Simulation summary

1. Sr3N8 (space group P4/mmm): DFT-HSE06 calculated smallest direct gap 1.14 eV
2. Li2Ni23O24 (space group P2/m), gap: HSE06, wavelength: 589, thickness: 500: r²SCAN+U calculated Kane energy at the minimum direct band gap 0.00 eV
3. CsKMg2F6 (space group Cmcm): r²SCAN+rVV10 formation enthalpy -3.6 eV per atom
4. Li19Ga8C48 (space group P-3m1): r²SCAN+rVV10 ρ 2.76 g/cm³, energy relative to competing phases 16 meV/atom, cohesive energy of the solid 5.77 eV per atom, electronic DOS g(EF) 0.15 per eV per atom
5. AgSn2Te3 (space group P4/mmm): DFT-r2SCAN net magnetic moment μ 0.0 μB/atom
6. HfTa2C2 (space group Fddd): DFT-r2SCAN ρ 13.92 g/cm³, energy relative to competing phases 112 meV/atom, cohesive energy of the solid 8.25 eV per atom, electronic DOS g(EF) 0.46 per eV per atom
7. SrY3O5 (space group Cmcm): r²SCAN+rVV10 average volume per atom 15 Å3/atom
8. K3VO4 (space group Pnma): DFT-r2SCAN formation enthalpy -2.4 eV per atom